We ran MS1 on tetragonal Fe<sub>5</sub>Pt<sub>3</sub> (I-4m2) (at 3 GPa) and found that its calculated energy gap is 0.0 eV.
We ran optPBE-vdW on monoclinic Sr<sub>4</sub>Ni<sub>3</sub>PdIn<sub>4</sub> (Pm) and found that its calculated energy gap is 0.0 eV.
We ran HSE06 on orthorhombic MgCd<sub>3</sub>O<sub>4</sub> (Cmmm) (Imma order) and found that its calculated energy gap is 1.3 eV.
We ran r²SCAN on rhombohedral Lu<sub>4</sub>Sb<sub>2</sub>BiAs (R3m) (R3m order with 20% unlike pairs) and found that its calculated energy gap is 0.0 eV.